DFT results

compound & space group & case & theory & remark & result \\
\hline
Sr$_4$As$_2$ClBr & P$\bar{1}$ & under an applied pressure of 6 GPa & hybrid DFT (HSE06) & - & lattice parameter a 8.482 angstrom; lattice parameter b 8.615 angstrom; length of lattice vector c 8.561 angstrom; calculated density 4.591 g/cc; average nearest-neighbor distance 2.973 angstrom; shortest Br–neighbor distance in the first coordination shell 3.059 angstrom \\
Ba$_3$ScO & Pm$\bar{3}$m & - & MACE-MPA-0 (machine-learned potential) & - & V/N 35 Å3/atom \\
NiAgIr6 & P4/mmm & - & DFT (PBEsol) & without LO-TO splitting & top zone-centre optical mode 219 cm-1 \\
Bi$_2$TeO$_6$ & Cmce & ε = +2% along [010], all other strain components zero & EV93 & - & theoretical E$_g$^dir 1.836 eV \\
V$_2$Cr$_2$Al$_5$ & Immm & +2% biaxial strain parallel to (001) & PET-OMat-S (machine-learned potential) & - & V/N 15 Å3/atom \\
Zn$_3$CdS$_2$Se$_2$ & R$\bar{3}$m & - & DFT (r2SCAN) & - & V/N 18 Å3/atom \\
MnFeSe$_2$ & P$\bar{4}$m2 & under uniaxial strain of +1.5% in the [001] direction & HSE06+D3(BJ) & - & theoretical band gap 0.0 eV \\
HfSiO$_4$ & F$\bar{4}$3m & under uniaxial strain of -1.2% in the [110] direction & evGW0@r2SCAN & - & theoretical E$_g$^dir 7.414 eV \\
Hf4MoIr3 & I4/mmm & - & PBEsol+DMFT & - & theoretical band gap 0.0 eV \\
LaCmBr3Cl3 & P-6 & - & r2SCAN+SOC & - & largest local spin magnetic moment μ$_{spin}$ 6.560 μB; maximum absolute local orbital moment 0.189 μB \\
In4TeSeS2 & P1 & Cm order with 60% unlike pairs & RPA@r2SCAN & - & energy relative to the Cm ordering with 50% unlike pairs -3.668 meV/atom \\
LaBiIn$_2$O$_6$ & P$\bar{6}$m2 & - & SevenNet-l3i5 (machine-learned potential) & - & bulk elastic modulus 126 GPa \\